First-principles data

BiMn₄Sb₃ [#25] by r2SCAN → elastic constant (C44) 44.9 GPa, elastic constant (C55) 25.7 GPa, elastic constant (C66) 45.0 GPa
Rh₂La₃Ge₄ [#12] by r2SCAN → elastic constant (C11) 129 GPa, elastic constant (C12) 69.6 GPa, elastic constant (C13) 59.8 GPa, elastic constant (C22) 140 GPa, elastic constant (C23) 80.1 GPa, elastic constant (C33) 123 GPa
Nb2Cr2C3 [C2/m] by r2SCAN → elastic constant (C11) 436 GPa, elastic constant (C12) 161 GPa, elastic constant (C13) 128 GPa, elastic constant (C22) 457 GPa, elastic constant (C23) 91.8 GPa, elastic constant (C33) 413 GPa
C₁₇H₁₈O₂ [#4] by r²SCAN+rVV10 → elastic constant (C11) 15.1 GPa, elastic constant (C12) 13.3 GPa, elastic constant (C13) 9.5 GPa, elastic constant (C22) 14.2 GPa, elastic constant (C23) 7.4 GPa, elastic constant (C33) 22.1 GPa